formula	space group	system	theory	remark	mass-weighted displacement ΔQ between the charge states (-2/-3) [amu^½ Å]	largest displacement of an atom between the charge states (-2/-3) [Å]
monoclinic HfO2	P21/c	Si on Hf's site next to a vacancy of O, on the O site with 3 Hf neighbours at a mean 2.08 Å, net spin 0 μB at charge -2 and 1 μB at charge -3, in a metastable form at charge -2	HSE06	it has rearranged away from the named sites; one charge is never the lowest (negative U)	4.55	0.49